compound, case, method, remark, segregation energy referenced to an interstitial site in bulk NiAl (negative values favor segregation) [eV]
interstitial O at the Σ3 (111)[1-10] symmetric tilt grain boundary in CsCl-type NiAl, "most stable interstitial site, one solute atom per 0.57 nm²", DFT-r2SCAN, not checked against measurements, -1.41